r²SCAN run on CeMgNi4 [F-43m] finished: mean atoms-in-molecules (AIM) charge on Ce = 1.15 e, mean atoms-in-molecules (AIM) charge on Mg = 1.52 e, mean atoms-in-molecules (AIM) charge on Ni = -0.67 e